Calculated properties

Task: estimate the PBEsol ΔSCF on r2SCAN+rVV10 geometries result for an O atom (in C4H11O2Si; bonded to H and Si; accepting an H bond from O, donating an H bond to O) of the adsorbed product of the step O-Si(nPr)(OMe)2* + H2O → O-Si(nPr)(OH)(OMe)* + MeOH (earlier: Si(nPr)(OMe)3 binds at O-H and loses OMe as MeOH) on SiO2(101) (α-cristobalite, single SiOH: 4.9 nm⁻²) (adsorption density 0.61 nm⁻²) (remark: not checked against measurements; the product may have lower forms).
Answer: O 1s binding energy shift relative to O bonded to 2 H in gas-phase H2O -1.59 eV

Task: estimate the HSE06 ΔSCF on r2SCAN geometries result for the complex formed by a N vacancy defect and an Al-for-Si substitution (VN–AlSi) in β-Si3N4 (P6_3/m) (charge +2, on the N site with 3 Si at 1.73 Å, atom: Si with 3 N at 1.66 Å, 2.4 Å from the defect) (remark: such values missed their lab check; the frozen core may make Si's shifts 10 to 20% too large).
Answer: ΔBE(Si 2p) vs. defect-free bulk 1.87 eV

Task: estimate the DD-PBE0 on r2SCAN+rVV10 geometries result for perovskite SrTiO3 with 1 Ta for Ti and 1 N for O in 4 formula units (lowest arrangement found, stress-free, space group P4) (remark: not checked against measurements).
Answer: theoretical band gap 3.0 eV

Task: estimate the r2SCAN on HSE06 geometries result for a F-for-O substitution (FO) in baddeleyite-type HfO2 (charge 0, spin 1/2, on the O site with 3 Hf at a mean 2.08 Å, about C1 symmetry, nucleus: O with 4 Hf at 2.12 to 2.28 Å, 2.13 Å from the atom with the most spin).
Answer: e²qQ/h for ¹⁷O 0.37 MHz and ∫(ρ↑ − ρ↓) dV over the atom's Voronoi cell 0.084 electrons

Task: estimate the RPBE on r2SCAN+rVV10 geometries result for a (001)-oriented ferroelectric BaTiO3 film (P4mm) sandwiched between short-circuited TiN(001) electrodes (17 cation planes thick, ending in TiO2, rock-salt TiN strained to fit the film, abrupt single-domain model) (remark: not checked against measurements; the electrode is strained by up to 6.1%; carriers spilled into the film in r2SCAN+rVV10, so barriers and fields reflect a pinned band edge, not the interface).
Answer: out-of-plane electric field in the film (negative when opposite to the polarization) -0.6 MV/cm

Task: estimate the r2SCAN+rVV10//rev-vdW-DF2 result for an adlayer of TiCp on Al-terminated Al3Ti(110) (surface cell area 1.87 nm²) (remark: not checked against measurements; the program warned about an electronic state).
Answer: ΔE_f per adsorbate at 1.6 nm^-2 vs. Ti(s), CH4(g), H2(g), mean 4.34 eV and ΔE_f per adsorbate at 4.3 nm^-2 vs. Ti(s), CH4(g), H2(g), mean 4.81 eV

Q: What does r2SCAN+rVV10 give for orthorhombic antipolar Hf0.5Zr0.5O2 (space group No. 61, Pbca) containing cerium on 6.25% of its cation sites (epitaxially strained to the (001) plane of the polar phase at +2% biaxial strain, in its own lowest-energy orientation, single Hf15Zr15Ce2O64 SQS)?
A: The effective CN of O is 3.4 and the mean bond length of oxygen atoms is 2.161 angstrom.

Q: What does HISS give for an N dangling bond (backed by two Si) with added F near the interface of Si4O5N2 on Si(001) (3.7 Å into the amorphous Si4O5N2 from interface 2) (remark: one site in one model; the site was built around H, so may be tight; a lower structure may be missing; not checked against measurements)?
A: The binding energy of F relative to a free F atom (positive if bound), charge state 0 before and after binding is 2.73 eV, the binding energy E_b with respect to a free F atom (E_F at the Si VBM, E_b > 0 if bound) is 2.73 eV, the E_b vs. free F atom (E_F at Si midgap, positive if bound) is 2.29 eV and the E_b vs. free F atom (E_F = E_C of Si, positive if bound) is 1.58 eV.

Q: What does PBEsol ΔSCF on r2SCAN geometries give for the mean line of the regular Si atoms 3 to 5.5 Å from the metal in the amorphous SiO2 in a stack of sandwich of non-crystalline SiO2 between tungsten (110) slabs enriched in oxygen by 1.8 atoms per nm² (remark: one small model of the interface; the stack has a lower, rebuilt form; the oxide's binding energies are probably too high)?
A: The silicon 2p photoelectron binding energy E_b below the Fermi level, calibrated to one experimental reference line is 103.13 eV.

Task: estimate the vdW-DF2 result for the NO/NiSi(010) adsorption system, bare substrate, Pnma axes with b < a and b < c (coverage 0.89 per nm², reacted: split into N (on Ni and Si) and O (on Si), 1 N-O bond opened) (remark: not checked against measurements; the thin slab distorts; the surface is metastable, as it has a lower form; other products may be lower).
Answer: reactive adsorption energy relative to the gas-phase molecule (negative = exothermic) -5.41 eV

Task: estimate the r2SCAN on r2SCAN+rVV10 geometries result for Y in place of Hf paired with a vacancy of O at the 180° domain wall on (100) in polar orthorhombic (Pca21) Hf0.5Zr0.5O2 (with the tetragonal pattern reversed and the polar layers in register, cations ordered in planes that alternate along c, charge +1, defect at (0, 0, 0) and (-0.25, -0.25, 0.25) of the non-polar parent's cell, 3-fold O site, one defect per 51 Å² of wall) (remark: not checked against measurements; the wall doesn't stay at some places; the wall slides freely from some places; the wall is held partway through a step, so it depends on the defects' spacing; uncorrected for its images' field, which can attract the wall).
Answer: defect binding energy at the domain wall, where positive values favor binding 1.116 eV

Q: What does ωB97X-D3(BJ) give for the gas-phase ligand exchange Ir(CH2CHCH2)(CO)3 + BH3 → IrH(CO)3 + BH2CH2CHCH2?
A: The distance between the Ir and C atoms of the reacting bond in the first reactant is 2.13 angstrom, the Mayer bond order of the reacting Ir-C bond in the first reactant is 1.79, the Hirshfeld partial charge on the Ir atom of the first reactant is 0.07 e, the reacting B-H bond distance in reactant 2 is 1.20 angstrom, the Mayer's bond order for the reacting boron-hydrogen bond in the second-listed reactant is 0.98 and the Hirshfeld charge on B in the second reactant is 0.18 e.